Calculated properties

Formula & Case & Method & Remark & Result \\
\hline
gas-phase reaction LaCp2H → LaCp2 + H & - & a collision-limit estimate on ωB97M(2)//PBE0-D3(BJ) & not checked against measurements & log10 of an upper bound on the high-pressure rate constant in s⁻¹ at 200 °C -15.9; log10 of an upper bound on the high-pressure rate constant in s⁻¹ at 300 °C -10.4; log10 of an upper bound on the high-pressure rate constant in s⁻¹ at 400 °C -6.6 \\
(110) face of bare molybdenum & ordered monolayer of the amine C10H6F17N (R-NH2 → RNH2*, R = 1H,1H,2H,2H-perfluorodecyl), molecular coverage 2.86 nm⁻², 1 per periodic cell & rev-vdW-DF2 & - & number of gauche defects in the chains 0 per cell; mean number of surface anchoring bonds 1 per molecule; bond length between the molecule's anchoring N atom and the substrate Mo 2.32 Å \\